According to r2SCAN+rVV10, CsTa16Si4Te16 (P422, #89) has a mean surface energy of the equilibrium shape of 0.18 J/m², a share of the equilibrium shape on its main form of face of 83 %, a flatness of the equilibrium shape of 1, an elongation of the equilibrium shape of 9.14, a sphericity of the equilibrium shape of 0.58 and a formation energy of a 5 nm particle of -0.543 eV per atom.